Computed values

- one H2S molecule on free-standing graphene with a six-atom hole (one ring) whose 6 rim atoms are replaced by O: r²SCAN+rVV10 (remark: r2SCAN+rVV10 missed its lab check on the few such cases measured) transition-state energy ETS for crossing the membrane, relative to the free gas 0.96 eV, Ead at the equilibrium physisorption distance (negative means bound) -0.261 eV, penetration barrier relative to the physisorption minimum 1.22 eV
- one Cl2 molecule on free-standing monolayer h-BN with a ten-atom hole (two fused rings) whose 8 rim atoms each carry one H, the relaxed defect's two sides differ, and one is called the upper: r²SCAN+rVV10 (remark: r2SCAN+rVV10 missed its lab check on the few such cases measured; bonds of the sheet break open; the molecule pulls one of the sheet's atoms from its place; HCl comes free of the sheet; one such state, which may not be the lowest) energy relative to the free gas (dissociated) -2.71 eV